Calculated properties

| Compound | Space group | Case | Functional | Remark | Hole eff. mass (directional harmonic avg.) [m_0] |
|---|---|---|---|---|---|
| C8H2Cl4O4 | C2/m | under 4.5 GPa | DFT (LDA) | doubtful | 3.194 |
| As5B6Sb | Cm | +2% (001) biaxial strain, out-of-plane dimension fixed | GLLB-SC | - | 0.246 |